Simulation summary

[RPBE] 24R-SiC, As on the C site (As_C) (site 3 of 8), 12.5% As-doped (remark: doubtful): net spin magnetization integrated over the cell = 0.159 μ_B, largest local spin magnetic moment μ_spin = 0.046 μ_B
[r2SCAN] LaTaN₂O in Fmmm, C on the N site (C_N) (6-fold site), 6.25% C-doped: net spin magnetization integrated over the cell = 1 μ_B, largest local spin magnetic moment μ_spin = 0.280 μ_B
[PBEsol] AlGa₃AsP₃ in R3m, neutral Ga vacancy (V_Ga), 32-atom supercell (remark: doubtful: the moment doesn't fit the electron count, so bands are partly filled on this k-mesh): net spin magnetization integrated over the cell = 1.717 μ_B, largest local spin magnetic moment μ_spin = 0.143 μ_B
[r²SCAN+D3(BJ)] CdHfO₃ in Cm, neutral Hf vacancy (V_Hf) (7-fold site), 30-atom supercell: net spin magnetization integrated over the cell = 2 μ_B, largest local spin magnetic moment μ_spin = 0.490 μ_B
[LDA] Li₂MnCl₄ in Fmmm, neutral Li antisite on the Mn site (Li_Mn), 28-atom supercell: net spin magnetization integrated over the cell = 4.017 μ_B, largest local spin magnetic moment μ_spin = 4.200 μ_B
[PBE+D3(BJ)] Hf₃ZrSe₆Te₂ in Pm, neutral Se vacancy (V_Se) (site 5 of 6), 24-atom supercell (remark: doubtful: the moment doesn't fit the electron count, so bands are partly filled on this k-mesh): net spin magnetization integrated over the cell = 1.046 μ_B, largest local spin magnetic moment μ_spin = 0.163 μ_B
[HSEsol] In₄PAs₂Sb in Pmm2, neutral In vacancy (V_In) (next to 2 As and 2 P), 32-atom supercell (remark: doubtful): net spin magnetization integrated over the cell = 3 μ_B
[r2SCAN] InAl₃N₄ in P3m1, neutral In vacancy (V_In), 32-atom supercell (remark: doubtful): net spin magnetization integrated over the cell = 3 μ_B
[PBE] CdSnF₆ in R-3, Al on the Sn site (Al_Sn), site fraction 1/4: net spin magnetization integrated over the cell = 1 μ_B, largest local spin magnetic moment μ_spin = 0.117 μ_B
[PBEsol] α-quartz SiO₂, N on the O site (N_O), 5.56% N-doped: net spin magnetization integrated over the cell = 1 μ_B
[PBE0] rutile (TiO₂), P on the O site (P_O), site fraction 1/16 (remark: doubtful): net spin magnetization integrated over the cell = 1 μ_B
[r2SCAN] HfZrTi₂O₈ in Cm, Al on the Ti site (Al_Ti) (site 1 of 2), site fraction 1/6: net spin magnetization integrated over the cell = 1 μ_B, largest local spin magnetic moment μ_spin = 0.248 μ_B